Calculated properties

r²SCAN run on intergranular diffusion of Ru along the Σ9 (221)[1-10] symmetric tilt boundary in fcc Ir (remark: this method missed its lab check; not relaxed in its magnetic state) finished: segregation energy relative to the most stable site in bulk Ir (negative = favourable) = -0.06 eV